{"formula": "β-Ga2O3", "sg": "C2/m", "case": "As on O's site, charge -1, on the O site with 3 Ga at 1.84 to 1.94 Å, atom: As with 5 Ga at 2.25 to 2.73 Å and 4 O at 2.82 to 2.85 Å, part of the defect", "xc": "DFT (r2SCAN)", "As Bader charge q (ground state) [e]": -0.85}
{"formula": "zinc-blende GaAs", "sg": "F-43m", "case": "Sn on Ga's site next to a vacancy of Ga, charge -2", "xc": "DFT (r2SCAN)", "Bader atomic charge at a single As site (distance to defect centre: 1.3 Å) [e]": -0.45, "mean QTAIM charge q(As) of 2 atoms 2.9 Å from the centre of the defect [e]": -0.52, "mean QTAIM charge q(As) of 2 atoms 3.3 Å from the centre of the defect [e]": -0.68, "mean QTAIM charge q(Ga) of 2 atoms 3.4 Å from the centre of the defect [e]": 0.62, "Bader atomic charge at a single Ga site (distance to defect centre: 3.5 Å) [e]": 0.63, "Bader atomic charge at a single As site (distance to defect centre: 3.9 Å) [e]": -0.53}
{"formula": "zinc-blende AlAs", "sg": "F-43m", "case": "O on As's site, charge -1, atom: As with 4 Al at 2.45 to 2.86 Å, 3.4 Å from the defect", "xc": "DFT (r2SCAN)", "As Bader charge q (ground state) [e]": -1.88, "Δq_Bader(As) relative to the pristine bulk [e]": 0.11}
{"formula": "gallium(III) phosphide", "sg": "F-43m", "case": "As solute atom at an Ga lattice site, coherent TB on (111),, rotational twin, charge state 0", "xc": "r2SCAN (VASP)", "net atomic charge of As from Bader analysis, site nearest the fault plane [e]": 0.4, "distance from As on the site closest to the fault plane to its nearest P neighbor [Å]": 2.502, "distance of the As atom from its nominal position when occupying the site nearest the fault plane [Å]": 0.00, "Bader charge of As far from the fault [e]": 0.4, "minimum As–P distance far from the fault plane [Å]": 2.506, "off-center displacement of As far from the fault [Å]": 0.01}
{"formula": "germanium", "case": "defect pair of a B substitutional and an As substitutional (BGe–AsGe), at the measured lattice, charge 0, atom: As with 1 B at 2.18 Å and 3 Ge at 2.52 Å, part of the defect", "xc": "DFT (r2SCAN)", "As Bader charge q (ground state) [e]": -0.35}
{"formula": "β-trisilicon tetranitride", "sg": "P63/m", "case": "As atom occupying a Si lattice site (AsSi), charge -1, atom: As with 3 N at 1.86 to 1.90 Å, part of the defect", "xc": "DFT (r2SCAN)", "As Bader charge q (ground state) [e]": 1.42}
{"formula": "gallium(III) nitride", "sg": "P63mc", "case": "As substituting for Ga at the I1 intrinsic stacking fault on (0001), charge state 0", "xc": "DFT (r2SCAN)", "net atomic charge of As from Bader analysis, site nearest the fault plane [e]": 1.34, "shortest interatomic distance from As at the site adjacent to the fault plane (closest site) [Å]": 1.94, "Bader charge of As far from the fault [e]": 1.35, "nearest-neighbor distance of As far from the fault [Å]": 1.944, "relaxation volume far from the fault [Å^3]": 6.3}
{"formula": "CuAu-I ordered In0.5Ga0.5As", "sg": "P-4m2", "case": "Si atom occupying a Ga lattice site (SiGa), In and Ga in alternate (001) planes (the real alloy is mostly random), charge +1, atom: As with 1 Si at 2.40 Å, 1 Ga at 2.53 Å and 2 In at 2.66 Å, 2.4 Å from the defect", "xc": "DFT (r2SCAN)", "As Bader charge q (ground state) [e]": -0.77, "Δq_Bader(As) relative to the pristine bulk [e]": -0.08}